Simulation summary

Te8 Tl4 U1 Y3 (No. 166) | r2SCAN+rVV10 | largest sphere-integrated spin magnetisation: 2.79 Bohr magnetons
C4H8Cl3MnN (No. 36) | r2SCAN+rVV10 | largest sphere-integrated spin magnetisation: 4.41 Bohr magnetons | average spin splitting in the highest 1 eV of occupied states: 0.001 eV | mean spin splitting ⟨ΔE_s⟩ of the empty bands (lowest 1 eV): 0.003 eV | ΔE (lowest non-altermagnetic order minus lowest altermagnetic order): -0.1 meV per magnetic atom
N1 Pt1 V2 (No. 166) | DFT-r2SCAN | largest sphere-integrated spin magnetisation: 0.56 Bohr magnetons
Ga3 Ge2 La3 Mn1 (No. 189) | DFT-r2SCAN | largest sphere-integrated spin magnetisation: 3.76 Bohr magnetons
Fe1 Hf1 Si2 Zr1 (No. 12) | DFT-r2SCAN | largest sphere-integrated spin magnetisation: 1.65 Bohr magnetons
B4 Ce1 Os4 (No. 86) | DFT-r2SCAN | largest sphere-integrated spin magnetisation: 0.48 Bohr magnetons
YFeO3 (P63/mmc) | r2SCAN+U | largest sphere-integrated spin magnetisation: 3.87 Bohr magnetons
C6H4Cl2N2NiS (No. 51) | r2SCAN+rVV10 | largest sphere-integrated spin magnetisation: 1.59 Bohr magnetons | average spin splitting in the highest 1 eV of occupied states: 0.003 eV | mean spin splitting ⟨ΔE_s⟩ of the empty bands (lowest 1 eV): 0.003 eV | ΔE (lowest non-altermagnetic order minus lowest altermagnetic order): 0.1 meV per magnetic atom
Ir4 Mn1 (No. 87) | DFT-r2SCAN | largest sphere-integrated spin magnetisation: 3.54 Bohr magnetons
Cl8 Fe1 P1 (No. 57) | r2SCAN+U+rVV10 | largest sphere-integrated spin magnetisation: 3.89 Bohr magnetons | ΔE (lowest non-altermagnetic order minus lowest altermagnetic order): -2.0 meV per magnetic atom
Cu2 Ni1 P1 Se4 (No. 1) | DFT-r2SCAN | largest sphere-integrated spin magnetisation: 0.77 Bohr magnetons
Eu1 Ge3 Pt1 (No. 107) | DFT-r2SCAN | largest sphere-integrated spin magnetisation: 6.81 Bohr magnetons
Cr1 Ru5 (No. 8) | DFT-r2SCAN | largest sphere-integrated spin magnetisation: 2.25 Bohr magnetons
CrNi2Ir (I-4m2) | DFT-r2SCAN | largest sphere-integrated spin magnetisation: 2.25 Bohr magnetons
Na3 Pa1 Sc2 Se6 (No. 12) | DFT-r2SCAN | largest sphere-integrated spin magnetisation: 1.11 Bohr magnetons
Cu2 F2 O1 (No. 70) | r2SCAN+U | largest sphere-integrated spin magnetisation: 0.72 Bohr magnetons | ΔE (lowest non-altermagnetic order minus lowest altermagnetic order): -1.9 meV per magnetic atom